Calculated properties

r²SCAN+rVV10 predicts that monoclinic Tl$_{2}$MnZr$_{2}$S$_{6}$ (C2/m, #12) has an avg. Bader vol. (Tl) of 29.6 Å3, an avg. Bader vol. (Mn) of 11.5 Å3, an avg. Bader vol. (Zr) of 12.4 Å3 and an avg. Bader vol. (S) of 27.9 Å3.
r²SCAN predicts that tetragonal NbCo$_{2}$Ir (P4/mmm, #123) has an avg. Bader vol. (Nb) of 11.8 Å3, an avg. Bader vol. (Co) of 11.3 Å3 and an avg. Bader vol. (Ir) of 17.8 Å3.
r²SCAN predicts that orthorhombic KGdTe$_{2}$O$_{8}$ (Cmcm, #63) has an avg. Bader vol. (K) of 18.1 Å3, an avg. Bader vol. (Gd) of 14.5 Å3, an avg. Bader vol. (Te) of 8.8 Å3 and an avg. Bader vol. (O) of 13.9 Å3.
r²SCAN+U gives hexagonal KBe$_{3}$VF$_{9}$ (P$\bar{6}$c2, #188) an avg. Bader vol. (K) of 20.7 Å3, an avg. Bader vol. (Be) of 1.3 Å3, an avg. Bader vol. (V) of 10.5 Å3 and an avg. Bader vol. (F) of 15.6 Å3.
r²SCAN+rVV10 gives orthorhombic Rb$_{2}$LiAlSb$_{2}$ (Ibam, #72) an avg. Bader vol. (Rb) of 31.2 Å3, an avg. Bader vol. (Li) of 4.3 Å3, an avg. Bader vol. (Al) of 10.9 Å3 and an avg. Bader vol. (Sb) of 56.4 Å3.
r²SCAN predicts that La2ScGaO6 (P21/c) has an avg. Bader vol. (La) of 17.7 Å3, an avg. Bader vol. (Sc) of 7.9 Å3, an avg. Bader vol. (Ga) of 6.9 Å3 and an avg. Bader vol. (O) of 12.6 Å3.
r²SCAN+rVV10 predicts that orthorhombic C$_{4}$H$_{3}$KO$_{4}$ (Pbcm, #57) has an avg. Bader vol. (K) of 20.0 Å3, an avg. Bader vol. (H) of 4.4 Å3, an avg. Bader vol. (C) of 7.8 Å3 and an avg. Bader vol. (O) of 17.1 Å3.
r²SCAN+rVV10 gives cubic ordered Hg$_{0.75}$Cd$_{0.25}$Te (P$\bar{4}$3m, #215) an avg. Bader vol. (Hg) of 29.9 Å3, an avg. Bader vol. (Cd) of 24.9 Å3 and an avg. Bader vol. (Te) of 40.8 Å3.